Computed values

compound & case & method & remark & minimum Br-Ir distance between adsorbate Br and surface Ir [Å] & minimum Si-Ir distance between adsorbate Si and surface Ir [Å] & largest-magnitude change in Br-Si bond length on adsorption (signed) [Å] \\
\hline
SiBr$_4$ on unpassivated, bare Ir(111) & intact molecule, surface coverage 0.98 nm^-2 & r2SCAN+rVV10 & at best metastable, as a reacted form is lower in r2SCAN+rVV10 & 2.52 & 2.34 & 0.336 \\